Formula  Space group  Method  Result
B2 Fe4 Mn1 P1  I4/mcm  r²SCAN  width of hyperbolic range 0.00 eV
Ca3 Cu2  Cmc2₁  r2SCAN+rVV10  width of hyperbolic range 0.00 eV
Fe5Pt  P4/mmm  r²SCAN  width of hyperbolic range 0.00 eV
TbNi4P2  P42/mnm  r²SCAN  width of hyperbolic range 0.00 eV
Ba1 Co1 Eu2 O5  Immm  r2SCAN+U  width of hyperbolic range 0.05 eV; mean interband ε2 from 800 to 2500 nm 2.6
Ta1 W1  C2/m  r²SCAN  width of hyperbolic range 0.00 eV
CmRhIr  Imma  r²SCAN  width of hyperbolic range 0.00 eV
L1₀-ordered AgAu  -  r²SCAN  width of hyperbolic range 0.00 eV